Simulation summary

We ran r2SCAN on H_i in monoclinic AlCo4Fe (C2/m, no. 12) (remark: in a cell of 18 atoms) and found that its H–host binding energy for a single guest atom is -0.49 eV and its excess volume of the cell with one added H atom over the pristine cell is 2.6 Å3. When cubic HfY7N8 (Fm-3m, no. 225) is calculated with r2SCAN, the theoretical Eg is 0.0 eV. When orthorhombic SnPdTa6 (Pmma, no. 51) is calculated with r2SCAN, the heat of formation is 0.0 eV atom⁻¹. We ran r2SCAN on monoclinic Lu4Si6P3N17 (Cm, no. 8) and found that its modulus of rigidity (G) is 95 GPa and its Young's modulus (Y) is 244 GPa. When MnFeSi2 (P21) is calculated with r2SCAN, the bulk modulus B is 192 GPa. When hexagonal Ba4Li3CsAs3 (P-6m2, no. 187) is calculated with r2SCAN+rVV10, the theoretical Eg is 0.0 eV. When the (112) surface of Cd12As7Te2 (C2/m) is calculated with r2SCAN, the WF is 5.0 eV. When monoclinic MgLaKTeO6 (P21/m, no. 11) is calculated with HSEsol, the theoretical Eg is 4.8 eV. When orthorhombic Zr2ON2 (Ibca, no. 73) is calculated with the study of doping limits (r2SCAN, against HSE06's band edges), the p-type doping limit relative to the valence band maximum is 2.05 eV, the upper limit of the Fermi level under n-type doping, measured down from the CBM is 0.64 eV and the lesser of the p-type doping limit above EV and the n-type doping limit below EC is 0.64 eV. We ran r2SCAN on the (0001) surface of Zr6Hg6C5 (P-3m1) and found that its surface energy is 0.3 J/m². When the (0001) surface of ScRe3N6 (P6322) is calculated with r2SCAN, the ionization potential (IP) is 2.2 eV. When the (211) surface of Ba3SnSi3Se (Pnma) is calculated with r2SCAN+rVV10, the surface energy is 0.5 J/m².